InGaZnO4 quenched into the amorphous state at 270 K ps⁻¹, O atom (of a hydroxyl; neighbours Ga at 1.92 Å (which has 4 O), Ga at 2.12 Å (5 O), Zn at 2.28 Å (5 O); H at 1.014 Å; 1.01 Å from the defect) at interstitial H (charge -1; as a hydroxyl; nearest metals Ga at 2.5 Å, Ga at 2.6 Å, Zn at 2.6 Å, In at 2.7 Å and Ga at 2.8 Å) / LAK on r²SCAN geometries (remark: such values missed their lab check; a learned potential made the glass; it may ionize in a larger cell; metals trap two of the electrons, and in HSE06 such forms are almost never as stable as charge +1; includes a lasting rearrangement of the glass; the sign means little, as η is near 1) / ¹⁷O C_Q 3.96 MHz / η (EFG) 0.95